First-principles data

[HSE06 on r2SCAN geometries] InGaZnO4 in the amorphous phase, O atom (bonded to 1 In, 1 Ga and 1 Zn at 1.79 to 2.14 Å), undefected host, quenched structure no. 5 (remark: such values missed their lab check; a learned potential made the glass): electric quadrupole coupling constant C_Q of the O-17 nucleus = 5.73 MHz